Computed values

[r2SCAN+rVV10] C₉H₁₄AgN₃O₅ (P1̄): Ag 4d orbital occupancy per atom = 9.8, occupied Ag 4d band center relative to the valence band maximum = -2.35 eV, C 2p orbital occupancy per atom = 2.7, occupied C 2p band center relative to the valence band maximum = -5.78 eV, O 2p orbital occupancy per atom = 4.6, occupied O 2p band center relative to the valence band maximum = -4.21 eV
[DFT (r2SCAN)] Cs₂PdCl₂F₄ (I4/mmm): Cs 5p orbital occupancy per atom = 6.0, occupied Cs 5p band center relative to the valence band maximum = -5.49 eV, Pd 4d orbital occupancy per atom = 7.8, occupied Pd 4d band center relative to the valence band maximum = -3.30 eV, Cl 3p orbital occupancy per atom = 5.4, occupied Cl 3p band center relative to the valence band maximum = -1.04 eV
[DFT (r2SCAN)] Eu₃Os₂O₁₀ (C2/m): Eu 5d orbital occupancy per atom = 1.0, barycentre of the filled part of the Eu 5d band referenced to the Fermi energy = -4.26 eV, Eu 4f orbital occupancy per atom = 6.4, barycentre of the filled part of the Eu 4f band referenced to the Fermi energy = -1.00 eV, Os 5d orbital occupancy per atom = 5.1, barycentre of the filled part of the Os 5d band referenced to the Fermi energy = -5.95 eV
[DFT (r2SCAN)] Ag5ZnAl (Cmcm): Ag 4d orbital occupancy per atom = 9.8, barycentre of the filled part of the Ag 4d band referenced to the Fermi energy = -5.14 eV, Zn 3d orbital occupancy per atom = 10, barycentre of the filled part of the Zn 3d band referenced to the Fermi energy = -7.63 eV, Al 3p orbital occupancy per atom = 2.8, barycentre of the filled part of the Al 3p band referenced to the Fermi energy = -3.22 eV
[DFT (r2SCAN)] CrCo₂Rh₉ (P4/mmm): Cr 3d orbital occupancy per atom = 4.9, barycentre of the filled part of the Cr 3d band referenced to the Fermi energy = -2.29 eV, Co 3d orbital occupancy per atom = 7.6, barycentre of the filled part of the Co 3d band referenced to the Fermi energy = -2.92 eV, Rh 4d orbital occupancy per atom = 8.2, barycentre of the filled part of the Rh 4d band referenced to the Fermi energy = -3.01 eV
[DFT (r2SCAN)] Ti13Rh8Al9 (R3m): Ti 3d orbital occupancy per atom = 2.9, barycentre of the filled part of the Ti 3d band referenced to the Fermi energy = -1.94 eV, Rh 4d orbital occupancy per atom = 8.3, barycentre of the filled part of the Rh 4d band referenced to the Fermi energy = -3.57 eV, Al 3p orbital occupancy per atom = 2.4, barycentre of the filled part of the Al 3p band referenced to the Fermi energy = -3.14 eV
[DFT (r2SCAN)] YbAgS₂ (I4₁/amd): Ag 4d orbital occupancy per atom = 9.8, barycentre of the filled part of the Ag 4d band referenced to the Fermi energy = -3.54 eV, Yb 5d orbital occupancy per atom = 1.9, Yb 4f orbital occupancy per atom = 13.3, barycentre of the filled part of the Yb 4f band referenced to the Fermi energy = -1.26 eV, S 3p orbital occupancy per atom = 4.7
[DFT (r2SCAN)] TiIrSi (Pnma): Ti 3d orbital occupancy per atom = 2.9, barycentre of the filled part of the Ti 3d band referenced to the Fermi energy = -2.14 eV, Ir 5d orbital occupancy per atom = 8.1, barycentre of the filled part of the Ir 5d band referenced to the Fermi energy = -3.85 eV, Si 3p orbital occupancy per atom = 3.0, barycentre of the filled part of the Si 3p band referenced to the Fermi energy = -4.38 eV
[r2SCAN+rVV10] C₄H₁₀N₂S (P2₁/c): C 2p orbital occupancy per atom = 2.8, occupied C 2p band center relative to the valence band maximum = -5.64 eV, H 1s orbital occupancy per atom = 0.6, occupied H 1s band center relative to the valence band maximum = -5.56 eV, N 2p orbital occupancy per atom = 3.3, occupied N 2p band center relative to the valence band maximum = -5.21 eV
[r2SCAN+U] Ca₃Y₉Al₁₈CrSiO₄₈ (P1): Si 3p orbital occupancy per atom = 0.9, occupied Si 3p band center relative to the valence band maximum = -4.19 eV, O 2p orbital occupancy per atom = 5.1, occupied O 2p band center relative to the valence band maximum = -2.03 eV
[DFT (r2SCAN)] Ba2Sr(BO3)2 (C2/m): Ba 5p orbital occupancy per atom = 5.9, occupied Ba 5p band center relative to the valence band maximum = -10.77 eV, B 2p orbital occupancy per atom = 1.1, occupied B 2p band center relative to the valence band maximum = -3.78 eV, O 2p orbital occupancy per atom = 5.1, occupied O 2p band center relative to the valence band maximum = -2.13 eV
[DFT (r2SCAN)] ordered Sn₀.₇₅Ge₀.₂₅ (P4̄m2): Sn 5s orbital occupancy per atom = 1.3, barycentre of the filled part of the Sn 5s band referenced to the Fermi energy = -7.84 eV, Sn 5p orbital occupancy per atom = 2.6, barycentre of the filled part of the Sn 5p band referenced to the Fermi energy = -3.11 eV, Ge 4s orbital occupancy per atom = 1.4, barycentre of the filled part of the Ge 4s band referenced to the Fermi energy = -9.01 eV
[DFT (r2SCAN)] Ti₁₅Si₉C (P6₃mc): Ti 3d orbital occupancy per atom = 3.0, barycentre of the filled part of the Ti 3d band referenced to the Fermi energy = -1.72 eV, Si 3p orbital occupancy per atom = 3.2, barycentre of the filled part of the Si 3p band referenced to the Fermi energy = -3.00 eV, C 2p orbital occupancy per atom = 3.4, barycentre of the filled part of the C 2p band referenced to the Fermi energy = -3.25 eV
[r2SCAN+rVV10] Ac₂NTeF (I4̄m2): Te 5s orbital occupancy per atom = 1.6, occupied Te 5s band center relative to the valence band maximum = -10.33 eV, Te 5p orbital occupancy per atom = 4.5, occupied Te 5p band center relative to the valence band maximum = -1.99 eV, F 2p orbital occupancy per atom = 5.2, occupied F 2p band center relative to the valence band maximum = -7.22 eV
[DFT (r2SCAN)] Cu₃Te₄ (C2/m): Cu 3d orbital occupancy per atom = 9.7, barycentre of the filled part of the Cu 3d band referenced to the Fermi energy = -3.21 eV, Te 5s orbital occupancy per atom = 1.9, barycentre of the filled part of the Te 5s band referenced to the Fermi energy = -11.62 eV, Te 5p orbital occupancy per atom = 4.4, barycentre of the filled part of the Te 5p band referenced to the Fermi energy = -3.40 eV
[DFT (r2SCAN)] BaIrP (Cmce): Ba 5p orbital occupancy per atom = 6.0, barycentre of the filled part of the Ba 5p band referenced to the Fermi energy = -13.91 eV, Ir 5d orbital occupancy per atom = 8.2, barycentre of the filled part of the Ir 5d band referenced to the Fermi energy = -3.27 eV, P 3p orbital occupancy per atom = 3.9, barycentre of the filled part of the P 3p band referenced to the Fermi energy = -4.22 eV